First-principles data

When a freestanding (0001)-oriented film of wurtzite AlN (P63mc, 6 cation layers thick) (2×2 surface unit cell, area 33 Å², 4 Cl⁻ added to the positively charged face and an equal number of H⁺ to the negatively charged face) is calculated with PBEsol on r2SCAN+rVV10 geometries (remark: not checked against measurements; unsure, as the film's gap is nearly or fully closed in r2SCAN+rVV10; includes the effect of the field from its faces' net charge; the bare film is only metastable), the energy change from the bare film (per pair of charges put on the faces, taking up HCl, negative if favorable) is -3.367 eV.